{"formula": "Cs3KRb2Au3I3", "sg": "Cm", "xc": "GGA-PBEsol", "remark": "doubtful", "hole mass (harmonic mean over directions) [m_e]": 2.142}
{"formula": "SrCaCdAsSb", "sg": "Cmc21", "xc": "r²SCAN", "hole mass (harmonic mean over directions) [m_e]": 0.313, "highest zone-centre vibration of the computed cell [cm⁻¹]": 216.7}
{"formula": "rhombohedral Cu8F6S", "sg": "#148", "xc": "AK13", "hole mass (harmonic mean over directions) [m_e]": 2.054}
{"formula": "trigonal Ca3S2Se", "sg": "#164", "xc": "GGA-PBEsol", "hole mass (harmonic mean over directions) [m_e]": 0.469, "shear modulus (Hill average) [GPa]": 39.46, "Young's modulus (Hill average) [GPa]": 96.59, "elastic constant C11 [GPa]": 108.1, "elastic constant C12 [GPa]": 29.65}
{"formula": "CoGe2I6", "sg": "C2/m", "xc": "r²SCAN", "remark": "doubtful", "hole mass (harmonic mean over directions) [m_e]": 0.565}
{"formula": "monoclinic BiCuSrTe3", "sg": "#11", "xc": "GGA-PBEsol", "remark": "doubtful", "hole mass (harmonic mean over directions) [m_e]": 0.700}
{"formula": "orthorhombic ordered Hg0.6Zn0.4Te", "sg": "#44", "xc": "r²SCAN", "remark": "doubtful: the gap is so narrow that the bands may be inverted", "hole mass (harmonic mean over directions) [m_e]": 0.064}
{"formula": "orthorhombic ordered Cs0.5Rb0.5NaTiO3", "sg": "#38", "xc": "DFT-LDA", "remark": "doubtful", "hole mass (harmonic mean over directions) [m_e]": 2.003}
{"formula": "cubic HgK2Se", "sg": "#225", "xc": "WC", "hole mass (harmonic mean over directions) [m_e]": 0.597}
{"formula": "monoclinic AcAlK2Se4", "sg": "#10", "xc": "GGA-PBEsol", "hole mass (harmonic mean over directions) [m_e]": 0.347, "shear modulus (Hill average) [GPa]": 19.49, "Young's modulus (Hill average) [GPa]": 49.75, "Poisson's ratio (Hill average)": 0.276, "longitudinal speed of sound in a polycrystal [km/s]": 3.680}
{"formula": "monoclinic ordered BaGa2Te1.5Se2.5", "sg": "#6", "xc": "GGA-PBEsol", "hole mass (harmonic mean over directions) [m_e]": 0.718, "shear modulus (Hill average) [GPa]": 15.40, "Young's modulus (Hill average) [GPa]": 38.94, "highest zone-centre vibration of the computed cell [cm⁻¹]": 264.9, "energy of mixing from BaGa2Te4 and BaGa2Se4 in the Cccm structure [meV/atom]": 10.72, "Poisson's ratio (Hill average)": 0.265}
{"formula": "triclinic C2INO", "sg": "#2", "xc": "TASK", "remark": "doubtful", "hole mass (harmonic mean over directions) [m_e]": 3.301}